r2SCAN predicts that a (100) slab of orthorhombic CsPO2H2 [Pnma] (12.7-Å-thick slab) has an EA of 0.34 eV. PBEsol+U gives a (010) slab of orthorhombic Cr2O3 [Immm] (5.8-Å-thick slab) (remark: not the ground state) an EA of 4.33 eV. Experimentally, Cr2O3 (R-3c) has an electron affinity of 3.93 eV. TASK predicts that an ultrathin sheet of monoclinic Bi2STeI2 [Pm] (3L) (remark: doubtful) has an EA of 5.05 eV. PBEsol predicts that a (100) slab of orthorhombic TaMg2N3 [Cmc21] (10.1-Å-thick slab) has an EA of 2.08 eV. HSE06 predicts that a (010) slab of orthorhombic TlF3 [Pnma] (7.1-Å-thick slab) has an EA of 7.17 eV. r²SCAN+rVV10+SOC gives a (010) slab of orthorhombic HgCdMgS3 [Imm2] (10.3-Å-thick slab) an EA of 4.28 eV. GAM gives an ultrathin sheet of AlAsSiS (remark: doubtful) an EA of 3.47 eV. r²SCAN+D3(BJ) gives an ultrathin sheet of monoclinic CuF3 [C2/m] (1 layer thick) an EA of 8.40 eV. HSE06 gives the (11-20) surface of CdHg3S2Te2 [R3m] (6.6 Å film) an EA of 4.13 eV. WC predicts that a (010) slab of monoclinic AlInPAs [Cm] (10.2-Å-thick slab) has an EA of 4.22 eV. r2SCAN predicts that a (100) slab of tetragonal BaLi2SiTe4 [I-42m] (7.5-Å-thick slab) has an EA of 3.82 eV. HISS+SOC predicts that a (010) slab of monoclinic HgCdMg2Se4 [Cm] (6.4-Å-thick slab) has an EA of 3.61 eV. r²SCAN+D3(BJ)-ATM predicts that a (010) slab of monoclinic Ga3In2N3As2 [Cm] (7.2-Å-thick slab) has an EA of 4.15 eV. PBEsol predicts that the (010) surface of Ba2BiNbO6 [C2/m] (9.0 Å film) has an EA of 3.56 eV. r2SCAN gives a (0001) slab of hexagonal AmCl3 [P63/m] (6.2-Å-thick slab) an EA of 6.21 eV. r²SCAN+D3(BJ)-ATM predicts that the (10-10) surface of Be3N2 [P63/mmc] (7.4 Å film) has an EA of 1.93 eV. HSE06+D3 predicts that an ultrathin sheet of rhombohedral Bi2Te3 [R3m] (1 layer thick) has an EA of 4.35 eV. When Bi2Te3 (R-3m) is measured, the electron affinity is 5.2 eV. optB86b-vdW gives a (11-20) slab of rhombohedral AuLiH2 [R-3m] (11.0-Å-thick slab) (remark: doubtful: the k-points may have missed a band edge, or a crossing of bands) an EA of 3.97 eV. HISS predicts that a (11-20) slab of trigonal V2BaF6 [P-31m] (5.5-Å-thick slab) (remark: not the ground state) has an EA of 1.65 eV. SCAN predicts that a (10-11) slab of ilmenite-type MgGeO3 [R-3] (16.4-Å-thick slab) has an EA of 3.05 eV. r2SCAN gives a (110) slab of monoclinic CaPSe3 [P21/c] (9.0-Å-thick slab) an EA of 4.78 eV. LDA predicts that the (100) surface of In2Ga2S5Se [C2] (9.3 Å film) (remark: doubtful: the cells may differ in a second way, such as a distortion that only some of them made, so their differences needn't come from the stated change) has an EA of 4.77 eV. mBEEF predicts that a (010) slab of monoclinic VTiO4 [P21/m] (11.0-Å-thick slab) has an EA of 5.33 eV. TASK predicts that the (11-20) surface of Cd4HgS2Se3 [R3m] (8.5 Å film) has an EA of 3.75 eV. HSE06 gives a film, in (10-10) orientation, of CsBr (≈13 Å thick, Cs → Rb substitution at the outermost Cs sites) an EA of 0.89 eV. r2SCAN gives a (110) slab of cubic HoOH [F-43m] (3.7-Å-thick slab) an EA of 2.46 eV. HISS predicts that the (100) surface of CdZn4S4Se [I-4m2] (5.8 Å film) has an EA of 3.31 eV. r2SCAN gives a (110) slab of monoclinic BeCsCl3 [C2/m] (7.0-Å-thick slab) an EA of 0.64 eV. AM05 gives the (100) surface of Zn2Sn2GeO8 [C2/m] (5.2 Å film) an EA of 4.62 eV. SCAN predicts that an ultrathin sheet of ZrS3 has an EA of 4.79 eV. rMS-RPBEl gives a (110) slab of orthorhombic Fr2Te3 [Cmc21] (6.9-Å-thick slab) an EA of 2.40 eV. TASK predicts that the (110) surface of CaC4O4 [I41/amd] (4.9 Å film) has an EA of 2.56 eV.